First-principles data

When K4B10O15(OH)4 (C2/c) is calculated with r²SCAN, the H–O nearest-neighbor distance is 0.98 Å, the B–O nearest-neighbor distance is 1.35 Å and the K–O nearest-neighbor distance is 2.69 Å.
When Rb2NiPdCl6 (Fm-3m) is calculated with r2SCAN+U, the Ni–Cl nearest-neighbor distance is 2.41 Å, the Pd–Cl nearest-neighbor distance is 2.52 Å and the Rb–Cl nearest-neighbor distance is 3.49 Å.
When Cs8AuI3Br4 (R-3m) is calculated with r2SCAN+rVV10, the Cs–Br nearest-neighbor distance is 3.61 Å, the Cs–Au nearest-neighbor distance is 3.70 Å and the Cs–I nearest-neighbor distance is 3.78 Å.
When HfMn2 (P63/mmc) is calculated with r²SCAN, the dNN(Mn–Mn) is 2.51 Å and the Hf–Mn nearest-neighbor distance is 2.98 Å.
When TaW (P4/nmm) is calculated with r²SCAN, the dNN(W–W) is 2.74 Å and the Ta–W nearest-neighbor distance is 2.80 Å.
When PmH2Br (P-3m1) is calculated with r2SCAN+rVV10, the Pm–H nearest-neighbor distance is 2.25 Å and the Pm–Br nearest-neighbor distance is 2.98 Å.
When TbMo6Se8 Chevrel phase is calculated with r²SCAN, the Mo–Se nearest-neighbor distance is 2.52 Å and the Tb–Se nearest-neighbor distance is 2.81 Å.
When KAtBr2 (R-3m) is calculated with r2SCAN+rVV10, the At–Br nearest-neighbor distance is 2.79 Å and the K–Br nearest-neighbor distance is 3.25 Å.